Calculated properties

- a-InGaZnO (In:Ga:Zn = 3:1:1), Ga atom (bonded to 4 O; 3.96 Å from the defect) at interstitial H (charge -1; as H on metal; nearest metals Zn at 1.7 Å, In at 1.9 Å, Zn at 2.5 Å, Ga at 3.0 Å and In at 3.1 Å): HSE06 on r2SCAN geometries (remark: such values missed their lab check; a learned potential made the glass; usually not the lowest form at this charge) nuclear quadrupole coupling constant C_Q of ⁷¹Ga 15.9 MHz
- amorphous InGaZnO4 (cooled at 270 K/ps), Ga atom (bonded to 4 O; 3.08 Å from the defect) (the lower in coupling of 2 such) at an O vacancy holding two H (charge 0; as two H on metals; the missing O was bonded to 2 In and 2 Ga; nearest metals Ga at 1.8 Å, In at 2.1 Å, Ga at 2.4 Å, In at 2.5 Å and In at 3.6 Å): HSE06 on r2SCAN geometries (remark: such values missed their lab check; a learned potential made the glass) nuclear quadrupole coupling constant C_Q of ⁷¹Ga 15.1 MHz
- amorphous In-Ga-Zn oxide (In:Ga:Zn = 2:1:1), Ga atom (bonded to 4 O at 1.85 to 2.00 Å), defect-free, quenched sample 6: r2SCAN (remark: such values missed their lab check; a learned potential made the glass) nuclear quadrupole coupling constant C_Q of ⁷¹Ga 21.6 MHz, η (EFG) 0.70
- a-InGaZnO (In:Ga:Zn = 3:2:1), Ga atom (bonded to 4 O; 2.90 Å from the defect) at an O vacancy (charge +2; the missing O was bonded to 2 In and 1 Zn; nearest metals In at 2.3 Å, In at 2.6 Å, Zn at 2.8 Å, Ga at 2.9 Å and Ga at 3.4 Å): LAK on r2SCAN geometries (remark: such values missed their lab check; a learned potential made the glass) nuclear quadrupole coupling constant C_Q of ⁷¹Ga -20.2 MHz
- gallium zinc oxide (amorphous, 1 Ga per 2 Zn), Ga atom (bonded to 4 O; 3.58 Å from the defect) at interstitial H (charge +1; as a hydroxyl; nearest metals Ga at 2.4 Å, Zn at 2.5 Å, Zn at 2.6 Å, Ga at 2.8 Å and Zn at 3.1 Å): LAK on r2SCAN geometries (remark: such values missed their lab check; a learned potential made the glass) nuclear quadrupole coupling constant C_Q of ⁷¹Ga -10.6 MHz
- a-InGaZnO (In:Ga:Zn = 1:3:2), Ga atom (bonded to 4 O; to 5 O without the defect; 3.79 Å from the defect) at an O vacancy holding one H (charge +1; as H on metal; the missing O was bonded to 2 Ga and 1 Zn; nearest metals Ga at 2.0 Å, Ga at 2.0 Å, Zn at 2.9 Å, Ga at 3.2 Å and Ga at 3.3 Å): LAK on r2SCAN geometries (remark: such values missed their lab check; a learned potential made the glass) nuclear quadrupole coupling constant C_Q of ⁷¹Ga 25.2 MHz
- a-InGaZnO (In:Ga:Zn = 5:1:6), Ga atom (bonded to 5 O; 3.75 Å from the defect) at an O vacancy holding one H (charge -1; as H on metal; the missing O was bonded to 2 In and 2 Zn; nearest metals Zn at 2.0 Å, Zn at 2.1 Å, In at 2.1 Å, In at 2.3 Å and In at 3.7 Å): r2SCAN (remark: such values missed their lab check; a learned potential made the glass; metals trap two of the electrons, and in HSE06 such forms are almost never as stable as charge +1; includes a lasting rearrangement of the glass; the sign means little, as η is near 1) nuclear quadrupole coupling constant C_Q of ⁷¹Ga -15.4 MHz, η (EFG) 0.90
- a-InGaZnO (In:Ga:Zn = 3:1:2), Ga atom (bonded to 4 O; 3.13 Å from the defect) at an O vacancy holding one H (charge +1; as H on metal; the missing O was bonded to 2 In and 2 Zn; nearest metals Zn at 1.8 Å, In at 2.1 Å, In at 2.5 Å, Zn at 2.6 Å and In at 3.1 Å): LAK on r2SCAN geometries (remark: such values missed their lab check; a learned potential made the glass; the sign means little, as η is near 1) nuclear quadrupole coupling constant C_Q of ⁷¹Ga 15.0 MHz
- amorphous Ga₂O₃, Ga atom (bonded to 4 O; to 5 O without the defect; 2.36 Å from the defect) at an O vacancy (charge +2; the missing O was bonded to 4 Ga; nearest metals Ga at 2.1 Å, Ga at 2.2 Å, Ga at 2.3 Å, Ga at 2.4 Å and Ga at 3.3 Å): LAK on r2SCAN geometries (remark: such values missed their lab check; a learned potential made the glass) nuclear quadrupole coupling constant C_Q of ⁷¹Ga 18.0 MHz
- amorphous In-Ga-Zn oxide (In:Ga:Zn = 2:3:1), Ga atom (bonded to 5 O at 1.88 to 2.11 Å), defect-free, quenched sample 1: HSE06 on r2SCAN geometries (remark: such values missed their lab check; a learned potential made the glass) nuclear quadrupole coupling constant C_Q of ⁷¹Ga -9.5 MHz
- a-InGaZnO (In:Ga:Zn = 1:4:1), Ga atom (bonded to 5 O; to 6 O without the defect; 2.36 Å from the defect) at interstitial H (charge -1; as a hydroxyl; nearest metals Ga at 2.4 Å, Ga at 2.5 Å, Ga at 2.9 Å, In at 3.1 Å and Ga at 3.3 Å): LAK on r2SCAN geometries (remark: such values missed their lab check; a learned potential made the glass; metals trap two of the electrons, and in HSE06 such forms are almost never as stable as charge +1) nuclear quadrupole coupling constant C_Q of ⁷¹Ga 22.9 MHz
- indium gallium oxide (amorphous, 1 In per 5 Ga), Ga atom (bonded to 4 O; 3.18 Å from the defect) at interstitial H (charge -1; as H on metal; nearest metals Ga at 1.6 Å, In at 2.5 Å, Ga at 3.0 Å, Ga at 3.2 Å and Ga at 3.5 Å): LAK on r2SCAN geometries (remark: such values missed their lab check; a learned potential made the glass; usually not the lowest form at this charge) nuclear quadrupole coupling constant C_Q of ⁷¹Ga 11.9 MHz
- gallium zinc oxide (amorphous, 5 Ga per 1 Zn), Ga atom (neighbours O at 1.85, 1.85 and 1.91 Å; H at 1.55 Å; nearest metal Ga at 2.73 Å; 1.55 Å from the defect) at interstitial H (charge -1; as H on metal; nearest metals Ga at 1.5 Å, Ga at 2.0 Å, Ga at 3.2 Å, Zn at 3.3 Å and Ga at 3.6 Å): r2SCAN (remark: such values missed their lab check; a learned potential made the glass; usually not the lowest form at this charge; includes a lasting rearrangement of the glass; the sign means little, as η is near 1) nuclear quadrupole coupling constant C_Q of ⁷¹Ga -25.1 MHz, η (EFG) 0.96
- amorphous In-Ga-Zn oxide (In:Ga:Zn = 2:2:1), Ga atom (bonded to 5 O; 3.92 Å from the defect) at interstitial H (charge -1; as H on metal; nearest metals In at 1.9 Å, In at 2.0 Å, In at 2.8 Å, In at 3.1 Å and In at 3.4 Å): LAK on r2SCAN geometries (remark: such values missed their lab check; a learned potential made the glass; usually not the lowest form at this charge) nuclear quadrupole coupling constant C_Q of ⁷¹Ga 14.5 MHz
- a-InGaZnO (In:Ga:Zn = 2:1:2), Ga atom (bonded to 4 O; 3.46 Å from the defect) at interstitial H (charge +1; as a hydroxyl; nearest metals Ga at 2.3 Å, Zn at 2.4 Å, Ga at 2.5 Å, Ga at 2.9 Å and In at 3.3 Å): HSE06 on r2SCAN geometries (remark: such values missed their lab check; a learned potential made the glass; includes a lasting rearrangement of the glass) nuclear quadrupole coupling constant C_Q of ⁷¹Ga -10.5 MHz
- a-InGaZnO (In:Ga:Zn = 1:2:1), Ga atom (neighbours O at 1.86, 1.94, 1.97 and 2.14 Å; H at 1.61 Å; nearest metal Ga at 2.94 Å; 1.61 Å from the defect) at an O vacancy holding one H (charge +1; as H on metal; the missing O was bonded to 3 Ga; nearest metals Ga at 1.9 Å, Ga at 2.3 Å, Ga at 2.3 Å, Zn at 2.5 Å and Ga at 3.4 Å): HSE06 on r2SCAN geometries (remark: such values missed their lab check; a learned potential made the glass; the sign means little, as η is near 1) nuclear quadrupole coupling constant C_Q of ⁷¹Ga -15.1 MHz, η (EFG) 0.99
- amorphous In-Ga-Zn oxide (In:Ga:Zn = 4:1:1), Ga atom (bonded to 5 O; 3.08 Å from the defect) at interstitial H (charge +1; as a hydroxyl; nearest metals Ga at 2.4 Å, In at 2.7 Å, In at 2.7 Å, Ga at 2.9 Å and Ga at 3.1 Å): LAK on r2SCAN geometries (remark: such values missed their lab check; a learned potential made the glass) nuclear quadrupole coupling constant C_Q of ⁷¹Ga 6.3 MHz
- a-InGaZnO (In:Ga:Zn = 1:1:4), Ga atom (bonded to 5 O; 3.82 Å from the defect) at an O vacancy holding one H (charge -1; as H on metal; the missing O was bonded to 1 Ga and 2 Zn; nearest metals Zn at 1.6 Å, Zn at 1.7 Å, Zn at 2.1 Å, Zn at 2.2 Å and Zn at 3.3 Å): r2SCAN (remark: such values missed their lab check; a learned potential made the glass; it may ionize in a larger cell; metals trap two of the electrons, and in HSE06 such forms are almost never as stable as charge +1; includes a lasting rearrangement of the glass) nuclear quadrupole coupling constant C_Q of ⁷¹Ga 11.3 MHz, η (EFG) 0.52
- gallium zinc oxide (amorphous, 1 Ga per 1 Zn), Ga atom (bonded to 4 O; 3.99 Å from the defect) at interstitial H (charge +1; as a hydroxyl; nearest metals Zn at 2.3 Å, Zn at 2.4 Å, Zn at 2.5 Å, Zn at 2.8 Å and Zn at 3.2 Å): r2SCAN (remark: such values missed their lab check; a learned potential made the glass) nuclear quadrupole coupling constant C_Q of ⁷¹Ga -20.3 MHz, η (EFG) 0.43
- a-InGaZnO (In:Ga:Zn = 1:1:2), Ga atom (bonded to 4 O; 2.98 Å from the defect) at an O vacancy holding two H (charge 0; as two H on metals; the missing O was bonded to 1 In and 3 Zn; nearest metals Zn at 1.8 Å, In at 2.1 Å, Zn at 2.1 Å, Zn at 2.6 Å and Zn at 3.5 Å): LAK on r2SCAN geometries (remark: such values missed their lab check; a learned potential made the glass) nuclear quadrupole coupling constant C_Q of ⁷¹Ga 33.6 MHz
- a-InGaZnO (In:Ga:Zn = 4:2:3), Ga atom (bonded to 4 O; 2.99 Å from the defect) at an O vacancy holding one H (charge -1; as H on metal; the missing O was bonded to 3 In; nearest metals In at 1.7 Å, In at 2.1 Å, In at 2.3 Å, Ga at 3.0 Å and Zn at 3.1 Å): HSE06 on r2SCAN geometries (remark: such values missed their lab check; a learned potential made the glass; it may ionize in a larger cell; metals trap two of the electrons, and in HSE06 such forms are almost never as stable as charge +1) nuclear quadrupole coupling constant C_Q of ⁷¹Ga 6.9 MHz
- a-InGaZnO (In:Ga:Zn = 2:1:3), Ga atom (bonded to 5 O; 2.48 Å from the defect) at interstitial H (charge +1; as a hydroxyl; nearest metals Zn at 2.3 Å, Zn at 2.4 Å, Ga at 2.5 Å, In at 2.9 Å and In at 2.9 Å): r2SCAN (remark: such values missed their lab check; a learned potential made the glass; the sign means little, as η is near 1) nuclear quadrupole coupling constant C_Q of ⁷¹Ga 24.8 MHz, η (EFG) 0.96
- gallium zinc oxide (amorphous, 1 Ga per 5 Zn), Ga atom (bonded to 4 O at 1.81 to 1.93 Å), defect-free, quenched sample 2: LAK on r2SCAN geometries (remark: such values missed their lab check; a learned potential made the glass) nuclear quadrupole coupling constant C_Q of ⁷¹Ga -15.3 MHz
- indium gallium oxide (amorphous, 1 In per 1 Ga), Ga atom (bonded to 4 O at 1.84 to 1.85 Å), defect-free, quenched sample 4: r2SCAN with semicore states (remark: such values missed their lab check; a learned potential made the glass) nuclear quadrupole coupling constant C_Q of ⁷¹Ga -10.5 MHz
- a-InGaZnO (In:Ga:Zn = 1:3:6), Ga atom (bonded to 4 O; 3.54 Å from the defect) at an O vacancy holding one H (charge +1; as H on metal; the missing O was bonded to 2 Ga and 1 Zn; nearest metals Ga at 1.8 Å, Zn at 2.3 Å, Ga at 2.3 Å, Zn at 3.1 Å and Ga at 3.1 Å): LAK on r2SCAN geometries (remark: such values missed their lab check; a learned potential made the glass) nuclear quadrupole coupling constant C_Q of ⁷¹Ga 13.6 MHz